Relaxed structures from a DFT study of these cases:
- an N dangling bond (backed by three Ga) with O in place of the N near the interface of Si3N4 on the polar faces of GaN
- an N dangling bond (backed by three Ga) near the interface of Si3N4 on the polar faces of GaN

They can include metastable forms and reference structures, such as a clean host or a free molecule. Learned potentials proposed many of the starting structures, and made any amorphous part.

A periodic cell (Ga75H20N145OSi50), relaxed in HSE06:
291
Lattice="11.4786 0 0 -0.4415 11.4701 0 -0.2932 -0.2245 23.9293" pbc="T T T"
H 7.246 10.299 0.02
N 10.164 1.229 0.443
N 0.041 6.651 0.537
N 9.187 4.409 0.683
N 6.991 1.963 0.817
N 3.835 2.72 0.835
N 0.764 3.568 0.831
N 6.13 4.983 0.761
N 10.556 9.632 0.793
N 4.285 11.074 0.773
N 1.691 0.42 0.858
N 3.051 5.798 0.882
N 8.298 7.362 0.926
N 5.241 8.084 0.897
O 2.159 8.867 1.002
N 7.417 10.401 1.008
Ga 8.739 2.498 1.251
Ga 9.234 10.969 1.317
Ga 6.525 0.266 1.446
Ga 0.407 1.678 1.357
Ga 5.69 3.175 1.408
Ga 10.955 4.88 1.412
Ga 4.753 6.262 1.419
Ga 1.776 7.043 1.376
Ga 10.129 7.841 1.352
Ga 0.84 10.185 1.419
Ga 3.376 0.906 1.454
Ga 2.58 4.095 1.461
Ga 7.845 5.563 1.455
Ga 3.907 9.341 1.508
Ga 6.987 8.615 1.559
N 0.354 1.744 3.335
N 8.797 2.505 3.268
N 10.966 4.834 3.334
N 10.103 7.847 3.314
N 9.217 10.938 3.297
N 6.53 0.195 3.4
N 3.474 0.949 3.405
N 5.652 3.262 3.368
N 2.569 4.003 3.404
N 7.874 5.55 3.376
N 4.814 6.318 3.388
N 1.686 7.086 3.363
N 3.912 9.367 3.426
N 0.806 10.13 3.384
N 6.999 8.612 3.463
Ga 1.681 0.457 3.994
Ga 10.091 1.238 3.99
Ga 7.011 1.996 3.954
Ga 3.9 2.736 4.027
Ga 0.801 3.512 3.995
Ga 9.21 4.268 3.979
Ga 6.102 5.03 4.021
Ga 3.022 5.806 3.984
Ga -0.057 6.601 4.021
Ga 8.348 7.335 4.017
Ga 2.119 8.862 4.019
Ga 10.523 9.647 3.985
Ga 7.453 10.427 4.007
Ga 5.228 8.083 4.065
Ga 4.343 11.16 4.063
N 7.006 1.986 5.928
N 9.213 4.275 5.931
N 3.02 5.804 5.949
N 10.524 9.646 5.942
N 1.686 0.459 5.965
N 10.091 1.223 5.955
N 3.9 2.743 5.977
N 0.807 3.511 5.952
N 6.114 5.032 5.962
N -0.07 6.582 5.966
N 8.34 7.343 5.958
N 5.226 8.094 5.996
N 2.128 8.874 5.971
N 7.452 10.413 5.959
N 4.341 11.16 6.004
Ga 6.559 0.209 6.6
Ga 3.445 0.966 6.624
Ga 0.377 1.733 6.623
Ga 8.761 2.492 6.583
Ga 5.672 3.243 6.591
Ga 2.575 4.023 6.6
Ga 10.977 4.787 6.592
Ga 7.883 5.552 6.564
Ga 4.782 6.298 6.602
Ga 1.71 7.085 6.594
Ga 10.099 7.876 6.605
Ga 7.002 8.624 6.58
Ga 3.892 9.37 6.613
Ga 0.807 10.15 6.62
Ga 9.212 10.912 6.612
N 8.757 2.496 8.537
N 5.666 3.235 8.542
N 10.99 4.789 8.543
N 7.879 5.564 8.502
N 4.787 6.286 8.548
N 1.715 7.086 8.536
N 6.995 8.626 8.523
N 6.547 0.193 8.561
N 3.445 0.965 8.579
N 0.387 1.728 8.595
N 2.576 4.018 8.558
N 10.106 7.902 8.553
N 3.891 9.355 8.553
N 0.814 10.146 8.591
N 9.212 10.908 8.572
Ga 9.204 4.299 9.129
Ga -0.056 6.599 9.14
Ga 8.332 7.352 9.123
Ga 5.233 8.08 9.142
Ga 10.084 1.227 9.194
Ga 6.992 1.978 9.188
Ga 3.896 2.749 9.216
Ga 0.832 3.513 9.24
Ga 6.127 5.015 9.158
Ga 3.012 5.799 9.2
Ga 2.132 8.858 9.221
Ga 7.441 10.396 9.191
Ga 4.318 11.139 9.178
Ga 1.705 0.441 9.28
Ga 10.544 9.678 9.285
N 8.342 7.373 11.038
N 10.062 1.241 11.134
N 9.198 4.337 11.053
N 6.141 4.98 11.109
N 3.004 5.801 11.146
N -0.061 6.632 11.059
N 5.245 8.042 11.079
N 4.279 11.088 11.114
N 6.992 1.959 11.156
N 3.895 2.755 11.171
N 0.828 3.527 11.236
N 2.144 8.83 11.178
N 7.428 10.391 11.161
N 1.716 0.424 11.259
N 10.552 9.739 11.318
Ga 6.475 0.155 11.718
Ga 8.773 2.562 11.698
Ga 10.96 4.864 11.653
Ga 7.871 5.619 11.717
Ga 4.797 6.246 11.708
Ga 10.089 7.893 11.733
Ga 6.997 8.582 11.707
Ga 3.93 9.276 11.749
Ga 0.352 1.71 11.844
Ga 5.665 3.213 11.775
Ga 1.673 7.05 11.817
Ga 3.488 0.959 11.859
Ga 2.605 4.05 11.923
Ga 9.127 10.999 11.864
Ga 0.928 10.102 12.007
H 3.739 1.108 13.443
H 0.212 1.517 13.388
N 8.947 2.946 13.549
N 6.109 0.009 13.553
N 10.797 5.192 13.586
N 8.085 5.766 13.632
N 5.016 6.087 13.604
N 9.992 7.808 13.63
N 6.981 8.268 13.595
N 1.395 7.127 13.74
N 4.056 8.668 13.742
N 2.949 4.271 13.801
N 9.027 -0.005 13.939
N 5.576 3.123 13.873
H -0.015 4.53 14.009
N 1.566 9.809 13.959
H 6.546 3.377 14.091
Si 9.156 4.566 14.078
H 4.264 9.601 14.127
Si 8.398 7.406 14.151
Si 5.493 7.596 14.194
Si -0.223 6.829 14.264
Si 4.552 4.637 14.361
H 0.456 2.651 14.463
Si 2.38 8.332 14.481
H 9.324 10.971 14.488
Si 5.61 1.333 14.587
Si 6.962 11.177 14.623
Si 8.843 1.712 14.714
N 0.557 3.394 15.157
N 7.264 1.37 15.288
Si 2.179 3.905 15.273
Si 0.9 10.593 15.254
N 1.527 0.799 15.51
N 9.209 4.318 15.744
N 10.677 10.644 15.676
N 3.37 2.736 15.848
N 4.662 0.462 15.904
N 10.107 1.832 15.906
N 5.692 7.641 15.905
N 8.466 7.848 15.857
N 6.59 10.168 15.926
N -0.393 6.778 16.012
N 4.701 4.825 16.091
Si 10.618 3.455 16.171
N 2.805 8.036 16.17
Si -0.093 0.8 16.281
Si 3.026 1.174 16.281
H 9.047 5.104 16.358
N 1.949 5.248 16.405
Si 7.036 8.581 16.437
Si 9.805 7.575 16.898
Si 4.377 7.923 16.9
N 1.29 10.022 16.892
Si 5.274 10.861 16.918
Si 4.534 3.334 16.985
H 6.414 2.045 17.064
Si 3.443 5.387 17.206
Si 0.491 5.745 17.153
Si -0.361 10.193 17.296
N 4.246 9.572 17.52
N 11.069 4.208 17.612
Si 2.512 9.158 17.596
N 5.689 2.349 17.718
H 6.812 6.048 17.846
N 2.594 1.352 17.926
N 10.303 8.909 17.933
N -0.141 0.309 18.001
N 9.403 6.426 18.092
N 4.063 6.693 18.1
N 6.848 0.115 18.171
N 3.501 3.997 18.205
N 7.085 8.763 18.151
H 2.053 0.609 18.34
N 0.603 6.741 18.583
H 8.742 2.139 18.679
Si 7.933 5.989 18.8
Si 2.679 2.722 18.943
Si 7.37 10.356 18.875
Si 10.064 3.887 19.05
N 9.654 2.205 19.118
Si 5.906 1.274 19.15
N 8.358 4.423 19.341
N 2.11 8.84 19.327
Si 10.368 0.68 19.417
Si 10.572 6.511 19.378
N 8.979 10.669 19.494
Si 10.109 9.294 19.633
Si 6.504 8.119 19.716
Si 4.277 6.273 19.821
N 4.987 -0.066 19.949
Si 1.605 7.259 19.93
N 1.305 3.027 19.967
N 3.818 2.284 20.126
N 10.933 4.973 20.076
N 5.428 4.899 20.179
N 2.566 5.854 20.264
N 7.499 6.854 20.25
N 9.891 7.773 20.314
N 4.898 7.921 20.265
N 6.643 9.749 20.314
N 6.402 2.477 20.362
Si 7.111 4.044 20.437
N 2.14 0.315 20.5
Si 1.129 4.655 20.61
N -0.024 9.885 20.58
Si 1.721 10.057 20.57
Si 3.776 0.718 20.802
Si 4.899 3.357 20.757
Si 4.787 9.739 20.793
N 10.993 0.932 21.136
Si 1.134 1.597 21.05
H -0.381 10.695 21.099
N 0.691 7.349 21.524
Si 8.693 7.37 21.469
H 0.164 8.22 21.49
N 3.15 9.896 21.644
Si 7.262 10.087 21.913
N 8.372 0.274 22.15
N 7.366 4.301 22.175
N 0.776 4.827 22.321
N 8.199 8.738 22.324
N 4.521 3.625 22.415
N 9.551 6.026 22.363
N 5.53 10.142 22.398
H 7.568 0.82 22.475
N 4.072 0.929 22.479
Si 9.809 1.253 22.5
N 1.675 2.296 22.537
N 10.122 3.029 22.524
H 5.488 6.114 22.563
Si -0.158 6.239 22.635
Si 8.973 4.396 22.835
Si 5.787 4.717 22.937
Si 4.043 10.811 22.948
Si 3.428 2.399 23.042
Si 0.38 3.349 23.038
H 10.209 9.396 23.703
H 7.958 7.297 23.846
H 4.982 7.915 23.809

A periodic cell (Ga75H20N145OSi50, charge +1, net moment 1 μB), relaxed in HSE06:
291
Lattice="11.4786 0 0 -0.4415 11.4701 0 -0.2932 -0.2245 23.9293" pbc="T T T"
H 7.227 10.316 0.01
N 10.158 1.232 0.439
N 0.033 6.653 0.533
N 9.186 4.407 0.677
N 1.687 0.427 0.847
N 6.985 1.966 0.807
N 3.832 2.722 0.824
N 0.757 3.568 0.826
N 6.128 4.984 0.75
N 10.549 9.634 0.783
N 4.283 11.075 0.766
N 8.285 7.362 0.913
N 5.234 8.091 0.876
N 3.034 5.802 1.032
O 2.155 8.872 0.984
N 7.409 10.407 0.998
Ga 8.735 2.494 1.248
Ga 10.107 7.85 1.345
Ga 9.225 10.973 1.31
Ga 6.521 0.272 1.445
Ga 3.374 0.895 1.448
Ga 0.389 1.667 1.355
Ga 5.691 3.171 1.406
Ga 10.942 4.876 1.414
Ga 4.845 6.285 1.428
Ga 1.687 7.114 1.41
Ga 0.824 10.2 1.412
Ga 2.541 3.989 1.49
Ga 7.855 5.561 1.45
Ga 3.906 9.353 1.505
Ga 6.991 8.628 1.55
N 0.351 1.744 3.329
N 8.791 2.505 3.263
N 10.96 4.833 3.33
N 10.098 7.846 3.305
N 9.212 10.937 3.289
N 6.524 0.196 3.394
N 3.469 0.951 3.396
N 5.645 3.263 3.361
N 2.564 4.011 3.401
N 7.865 5.551 3.368
N 4.794 6.313 3.365
N 1.687 7.078 3.355
N 3.905 9.366 3.416
N 0.802 10.127 3.373
N 6.99 8.61 3.451
Ga 1.676 0.456 3.996
Ga 10.084 1.235 3.991
Ga 7.009 1.994 3.957
Ga 3.904 2.728 4.036
Ga 0.784 3.507 4.006
Ga 9.201 4.265 3.982
Ga 6.101 5.022 4.022
Ga 3.015 5.804 4.018
Ga -0.075 6.596 4.027
Ga 8.341 7.336 4.017
Ga 2.117 8.873 4.026
Ga 10.517 9.649 3.985
Ga 7.448 10.429 4.007
Ga 5.223 8.092 4.064
Ga 4.34 11.163 4.064
N 10.087 1.222 5.95
N 7.001 1.987 5.924
N 0.805 3.511 5.95
N 9.209 4.275 5.927
N 10.52 9.645 5.936
N 1.683 0.457 5.96
N 3.895 2.743 5.974
N 6.107 5.034 5.953
N 3.017 5.804 5.954
N -0.072 6.582 5.961
N 8.336 7.343 5.952
N 5.221 8.09 5.987
N 2.124 8.871 5.966
N 7.447 10.412 5.953
N 4.337 11.159 5.998
Ga 6.555 0.208 6.604
Ga 3.441 0.963 6.63
Ga 0.372 1.729 6.629
Ga 8.757 2.491 6.587
Ga 5.669 3.242 6.596
Ga 2.57 4.018 6.613
Ga 10.972 4.787 6.597
Ga 7.879 5.552 6.567
Ga 4.782 6.299 6.613
Ga 1.704 7.087 6.605
Ga 10.095 7.878 6.608
Ga 7 8.624 6.582
Ga 3.889 9.37 6.617
Ga 0.801 10.15 6.625
Ga 9.208 10.911 6.615
N 8.755 2.495 8.534
N 5.663 3.235 8.54
N 10.988 4.788 8.541
N 7.875 5.562 8.499
N 4.785 6.286 8.549
N 1.713 7.085 8.538
N 6.992 8.625 8.52
N 6.545 0.192 8.559
N 3.443 0.964 8.577
N 0.384 1.727 8.593
N 2.574 4.016 8.56
N 10.104 7.901 8.551
N 3.889 9.353 8.55
N 0.812 10.145 8.589
N 9.21 10.907 8.57
Ga 9.201 4.298 9.133
Ga -0.059 6.598 9.146
Ga 8.33 7.351 9.127
Ga 5.231 8.08 9.149
Ga 10.082 1.226 9.198
Ga 6.99 1.977 9.191
Ga 3.895 2.747 9.223
Ga 0.829 3.512 9.247
Ga 6.126 5.013 9.165
Ga 3.01 5.798 9.208
Ga 2.13 8.857 9.227
Ga 7.439 10.395 9.194
Ga 4.316 11.138 9.182
Ga 1.702 0.439 9.285
Ga 10.541 9.677 9.289
N 8.342 7.372 11.038
N 10.061 1.24 11.134
N 9.198 4.336 11.053
N 6.141 4.978 11.111
N 3.004 5.799 11.148
N -0.061 6.63 11.061
N 5.245 8.041 11.081
N 4.279 11.086 11.114
N 6.991 1.958 11.155
N 3.895 2.752 11.172
N 0.828 3.525 11.237
N 2.144 8.828 11.179
N 7.427 10.39 11.16
N 1.714 0.422 11.258
N 10.551 9.738 11.317
Ga 6.475 0.154 11.72
Ga 8.772 2.561 11.701
Ga 10.959 4.863 11.658
Ga 7.871 5.617 11.721
Ga 4.797 6.245 11.712
Ga 10.089 7.892 11.736
Ga 6.998 8.581 11.71
Ga 0.351 1.708 11.848
Ga 5.665 3.211 11.779
Ga 1.673 7.048 11.821
Ga 3.93 9.275 11.754
Ga 3.486 0.956 11.864
Ga 2.605 4.048 11.928
Ga 9.126 10.998 11.868
Ga 0.927 10.1 12.009
H 3.73 1.104 13.445
H 0.213 1.515 13.391
N 6.111 0.009 13.554
N 8.949 2.945 13.552
N 10.8 5.19 13.589
N 8.087 5.765 13.633
N 5.019 6.086 13.605
N 9.995 7.807 13.632
N 6.984 8.267 13.597
N 1.399 7.125 13.741
N 4.059 8.668 13.743
N 2.953 4.269 13.803
N 9.03 -0.006 13.938
N 5.58 3.121 13.875
H -0.013 4.528 14.012
N 1.568 9.809 13.958
H 6.55 3.375 14.091
Si 9.158 4.565 14.082
H 4.267 9.6 14.128
Si 8.402 7.404 14.152
Si 5.496 7.595 14.196
Si -0.219 6.828 14.265
Si 4.556 4.635 14.363
H 0.456 2.654 14.468
Si 2.383 8.332 14.481
H 9.327 10.969 14.487
Si 5.618 1.333 14.591
Si 6.966 11.175 14.623
Si 8.847 1.712 14.716
N 0.56 3.394 15.163
N 7.269 1.368 15.292
Si 2.182 3.903 15.275
Si 0.904 10.594 15.252
N 1.532 0.801 15.511
N 9.213 4.319 15.748
N 10.681 10.644 15.676
N 4.668 0.464 15.908
N 10.11 1.833 15.911
N 3.374 2.737 15.854
N 5.697 7.639 15.906
N 8.471 7.845 15.859
N 6.594 10.166 15.926
N -0.387 6.777 16.015
N 4.708 4.824 16.094
Si 10.621 3.456 16.177
N 2.809 8.037 16.171
Si -0.089 0.801 16.28
Si 3.03 1.174 16.282
H 9.047 5.106 16.359
N 1.955 5.246 16.409
Si 7.041 8.579 16.435
Si 9.811 7.574 16.897
Si 4.381 7.924 16.899
N 1.295 10.025 16.892
Si 5.279 10.86 16.915
Si 4.541 3.334 16.987
H 6.419 2.043 17.063
Si 3.45 5.386 17.206
Si 0.497 5.744 17.153
Si -0.356 10.192 17.294
N 4.252 9.572 17.524
N 11.073 4.209 17.62
Si 2.518 9.161 17.592
N 5.698 2.349 17.721
H 6.817 6.044 17.849
N 2.6 1.351 17.93
N 10.312 8.906 17.935
N -0.137 0.308 18.002
N 9.41 6.426 18.095
N 4.067 6.693 18.102
N 6.859 0.113 18.17
N 3.511 3.998 18.212
N 7.091 8.761 18.151
H 2.052 0.611 18.338
H 8.767 2.139 18.641
N 0.611 6.736 18.588
Si 7.94 5.989 18.8
Si 2.68 2.725 18.94
Si 7.378 10.353 18.872
Si 5.922 1.27 19.145
N 9.657 2.204 19.126
Si 10.074 3.885 19.057
N 8.367 4.425 19.347
N 2.115 8.842 19.327
Si 10.372 0.678 19.412
Si 10.577 6.51 19.378
N 8.986 10.666 19.498
Si 10.118 9.293 19.632
Si 6.509 8.119 19.712
Si 4.283 6.278 19.817
N 4.995 -0.062 19.949
Si 1.613 7.262 19.926
N 1.304 3.03 19.968
N 3.803 2.293 20.142
N 10.941 4.975 20.091
N 5.434 4.904 20.19
N 2.574 5.858 20.275
N 7.503 6.855 20.252
N 9.901 7.772 20.318
N 4.903 7.922 20.267
N 6.647 9.748 20.313
N 6.397 2.479 20.365
Si 7.114 4.042 20.43
N 2.145 0.314 20.502
Si 1.143 4.66 20.607
N -0.018 9.883 20.587
Si 1.725 10.057 20.567
Si 3.78 0.721 20.795
Si 4.896 3.361 20.751
Si 4.794 9.74 20.787
Si 1.137 1.596 21.042
N 10.996 0.933 21.136
H -0.376 10.691 21.106
N 0.7 7.354 21.532
Si 8.695 7.375 21.463
H 0.176 8.229 21.496
N 3.155 9.895 21.643
Si 7.268 10.086 21.908
N 8.375 0.275 22.147
N 7.37 4.298 22.173
N 0.805 4.838 22.34
N 8.203 8.736 22.33
N 4.512 3.639 22.417
N 9.553 6.026 22.365
N 5.537 10.139 22.399
H 7.568 0.823 22.461
N 4.08 0.929 22.477
Si 9.813 1.252 22.487
N 1.675 2.297 22.535
N 10.13 3.033 22.522
H 5.489 6.121 22.567
Si -0.161 6.243 22.617
Si 8.977 4.397 22.828
Si 5.797 4.717 22.916
Si 4.047 10.809 22.937
Si 3.427 2.394 23.024
Si 0.378 3.348 23.026
H 10.196 9.397 23.693
H 7.949 7.304 23.833
H 4.989 7.934 23.788

A periodic cell (Ga75H20N145OSi50, charge +2), relaxed in HSE06:
291
Lattice="11.4786 0 0 -0.4415 11.4701 0 -0.2932 -0.2245 23.9293" pbc="T T T"
H 7.239 10.295 0.019
N 10.164 1.229 0.441
N 0.039 6.653 0.534
N 9.184 4.409 0.682
N 6.987 1.964 0.808
N 3.834 2.723 0.834
N 0.76 3.57 0.831
N 6.126 4.985 0.76
N 10.554 9.633 0.787
N 4.281 11.078 0.771
N 1.688 0.43 0.902
N 3.043 5.799 0.921
N 8.294 7.361 0.925
N 5.238 8.086 0.893
O 2.157 8.869 0.99
N 7.414 10.401 1.006
Ga 8.732 2.499 1.256
Ga 9.229 10.968 1.318
Ga 0.384 1.693 1.369
Ga 5.693 3.176 1.414
Ga 10.948 4.881 1.418
Ga 4.769 6.27 1.424
Ga 1.757 7.059 1.387
Ga 10.12 7.844 1.354
Ga 0.832 10.17 1.421
Ga 6.528 0.268 1.45
Ga 3.396 0.912 1.466
Ga 2.57 4.075 1.472
Ga 7.845 5.564 1.459
Ga 3.908 9.343 1.509
Ga 6.986 8.617 1.563
N 0.353 1.744 3.337
N 8.794 2.505 3.267
N 10.963 4.834 3.335
N 10.101 7.847 3.312
N 9.215 10.937 3.295
N 6.528 0.195 3.399
N 3.471 0.95 3.408
N 5.65 3.261 3.369
N 2.567 4.006 3.407
N 7.871 5.549 3.377
N 4.808 6.316 3.385
N 1.684 7.086 3.361
N 3.909 9.367 3.424
N 0.806 10.132 3.379
N 6.996 8.611 3.463
Ga 1.679 0.457 4.002
Ga 10.084 1.235 3.993
Ga 7.009 1.995 3.96
Ga 3.901 2.737 4.034
Ga 0.796 3.514 4.002
Ga 9.206 4.267 3.983
Ga 6.101 5.028 4.024
Ga 3.02 5.808 3.995
Ga -0.063 6.6 4.025
Ga 8.345 7.334 4.019
Ga 2.121 8.864 4.023
Ga 10.518 9.647 3.986
Ga 7.45 10.426 4.009
Ga 5.227 8.085 4.067
Ga 4.345 11.158 4.066
N 7.004 1.985 5.93
N 9.212 4.273 5.933
N 10.524 9.645 5.94
N 1.685 0.457 5.967
N 10.091 1.222 5.954
N 3.898 2.741 5.981
N 0.807 3.509 5.955
N 6.111 5.031 5.964
N 3.019 5.802 5.954
N -0.07 6.58 5.967
N 8.339 7.341 5.958
N 5.223 8.091 5.997
N 2.126 8.873 5.971
N 7.45 10.411 5.959
N 4.339 11.159 6.005
Ga 6.558 0.206 6.6
Ga 3.444 0.963 6.626
Ga 0.375 1.73 6.625
Ga 8.76 2.49 6.584
Ga 5.672 3.241 6.592
Ga 2.573 4.021 6.604
Ga 10.975 4.786 6.593
Ga 7.882 5.551 6.564
Ga 4.781 6.296 6.605
Ga 1.708 7.083 6.597
Ga 10.098 7.875 6.603
Ga 7.002 8.622 6.578
Ga 3.891 9.368 6.614
Ga 0.805 10.148 6.621
Ga 9.211 10.91 6.61
N 8.758 2.492 8.538
N 5.664 3.232 8.548
N 10.99 4.785 8.546
N 7.878 5.56 8.503
N 1.715 7.081 8.541
N 6.994 8.622 8.523
N 6.546 0.189 8.562
N 3.444 0.962 8.583
N 0.387 1.724 8.599
N 2.575 4.013 8.565
N 4.785 6.283 8.554
N 10.106 7.898 8.553
N 3.89 9.351 8.555
N 0.815 10.144 8.593
N 9.213 10.906 8.571
Ga 9.202 4.295 9.125
Ga -0.058 6.596 9.137
Ga 8.331 7.349 9.119
Ga 5.233 8.078 9.138
Ga 10.084 1.224 9.192
Ga 6.994 1.972 9.182
Ga 3.896 2.744 9.211
Ga 0.829 3.509 9.237
Ga 6.128 5.013 9.153
Ga 3.011 5.795 9.199
Ga 2.131 8.854 9.216
Ga 7.442 10.392 9.183
Ga 4.319 11.136 9.173
Ga 1.704 0.438 9.279
Ga 10.543 9.673 9.276
N 8.342 7.369 11.038
N 10.065 1.238 11.136
N 9.197 4.332 11.054
N 6.142 4.977 11.113
N -0.062 6.628 11.061
N 5.245 8.036 11.081
N 4.28 11.082 11.114
N 6.994 1.952 11.156
N 3.898 2.747 11.181
N 0.83 3.523 11.245
N 3.006 5.791 11.162
N 2.143 8.822 11.18
N 7.431 10.385 11.156
N 1.718 0.421 11.267
N 10.552 9.733 11.315
Ga 10.956 4.862 11.647
Ga 6.481 0.145 11.706
Ga 8.775 2.556 11.694
Ga 7.875 5.616 11.708
Ga 4.803 6.243 11.698
Ga 10.087 7.89 11.725
Ga 6.999 8.58 11.699
Ga 3.929 9.271 11.737
Ga 0.351 1.704 11.848
Ga 5.674 3.208 11.754
Ga 1.669 7.046 11.808
Ga 3.492 0.945 11.858
Ga 2.607 4.034 11.894
Ga 9.13 10.993 11.851
Ga 0.921 10.096 11.99
H 3.764 1.11 13.448
H 0.214 1.534 13.398
N 6.122 -0.007 13.545
N 8.935 2.943 13.552
N 10.783 5.191 13.585
N 8.071 5.766 13.634
N 5.008 6.081 13.611
N 9.989 7.8 13.627
N 6.976 8.268 13.595
N 1.405 7.095 13.748
N 4.052 8.657 13.743
N 2.985 4.244 13.84
N 9.037 -0.012 13.936
N 5.59 3.115 13.894
H -0.033 4.524 14
N 1.551 9.781 13.959
H 6.569 3.356 14.087
Si 9.144 4.562 14.079
H 4.259 9.593 14.121
Si 8.393 7.407 14.152
Si 5.491 7.605 14.197
Si -0.232 6.82 14.266
Si 4.611 4.625 14.384
H 0.461 2.673 14.463
Si 2.384 8.32 14.484
H 9.336 10.964 14.48
Si 5.64 1.317 14.566
Si 6.976 11.16 14.615
Si 8.849 1.702 14.706
N 0.548 3.414 15.163
N 7.272 1.355 15.287
Si 2.14 3.955 15.315
Si 0.896 10.581 15.25
N 1.537 0.793 15.499
N 9.197 4.324 15.748
N 10.678 10.646 15.677
N 4.666 0.492 15.89
N 10.111 1.836 15.904
N 3.32 2.787 15.892
N 5.693 7.637 15.907
N 8.466 7.848 15.859
N 6.587 10.164 15.924
N -0.395 6.781 16.015
N 4.726 4.827 16.107
Si 10.602 3.462 16.179
N 2.809 8.032 16.175
Si -0.096 0.8 16.275
Si 3.037 1.166 16.251
H 9.032 5.113 16.356
N 1.952 5.279 16.427
Si 7.038 8.579 16.441
Si 9.802 7.58 16.902
Si 4.383 7.934 16.903
N 1.29 10.023 16.888
Si 5.284 10.872 16.913
Si 4.57 3.352 17.007
H 6.428 2.042 17.064
Si 3.454 5.408 17.218
Si 0.475 5.759 17.165
Si -0.359 10.195 17.297
N 4.242 9.589 17.506
N 11.07 4.215 17.616
Si 2.51 9.164 17.598
N 5.698 2.341 17.716
H 6.818 6.046 17.848
N 2.595 1.361 17.903
N 10.304 8.912 17.935
N -0.124 0.317 18.001
N 9.408 6.432 18.102
N 4.077 6.704 18.107
N 6.848 0.117 18.169
H 1.92 0.677 18.227
N 3.506 3.996 18.197
N 7.084 8.765 18.153
N 0.601 6.749 18.591
H 8.744 2.144 18.684
Si 7.937 5.989 18.803
Si 2.681 2.717 18.949
Si 7.373 10.359 18.875
N 9.661 2.208 19.113
Si 10.067 3.889 19.056
Si 5.909 1.269 19.162
N 8.367 4.426 19.347
N 2.114 8.843 19.322
Si 10.372 0.686 19.418
Si 10.573 6.518 19.391
N 8.983 10.677 19.486
Si 10.109 9.303 19.633
Si 6.511 8.126 19.721
Si 4.288 6.285 19.832
N 4.993 -0.071 19.948
Si 1.609 7.265 19.93
N 1.318 3.03 19.972
N 3.843 2.276 20.1
N 10.948 4.977 20.079
N 5.428 4.898 20.164
N 2.572 5.857 20.258
N 7.505 6.858 20.254
N 9.888 7.782 20.323
N 4.904 7.927 20.27
N 6.65 9.754 20.316
N 6.409 2.478 20.361
Si 7.123 4.04 20.442
N 2.143 0.324 20.477
Si 1.143 4.66 20.616
N -0.02 9.887 20.58
Si 1.723 10.064 20.56
Si 3.779 0.713 20.796
Si 4.906 3.357 20.757
Si 4.791 9.742 20.797
N 10.994 0.932 21.134
Si 1.133 1.593 21.051
H -0.38 10.691 21.106
N 0.684 7.347 21.515
Si 8.691 7.373 21.483
H 0.175 8.23 21.496
N 3.147 9.906 21.638
Si 7.263 10.094 21.919
N 8.371 0.28 22.149
N 7.364 4.303 22.175
N 0.786 4.827 22.326
N 8.197 8.741 22.33
N 4.514 3.629 22.409
N 9.553 6.023 22.36
N 5.529 10.146 22.398
H 7.569 0.822 22.487
N 4.068 0.932 22.471
Si 9.807 1.254 22.504
N 1.671 2.287 22.542
N 10.123 3.031 22.52
H 5.481 6.111 22.554
Si -0.16 6.238 22.64
Si 8.971 4.394 22.84
Si 5.786 4.718 22.94
Si 4.044 10.816 22.949
Si 3.428 2.399 23.043
Si 0.374 3.347 23.038
H 10.202 9.395 23.698
H 7.949 7.298 23.846
H 4.983 7.918 23.805
